{"formula": "In2GaSc2AlN6", "sg": "Cm, monoclinic", "xc": "PET-OMAD-S (machine-learned potential)", "atomic volume [Å^3/atom]": 13}